Calculated properties

At the r2SCAN+rVV10 level, hexagonal BiRbSe2 (space group P63/mmc, hexagonal) shows a ΔH_f of -0.91 eV per atom. According to r2SCAN+rVV10, tetragonal Y2BaO2(105) surface (space group I4/mmm, tetragonal) has a surface energy γ of 0.78 J/m2.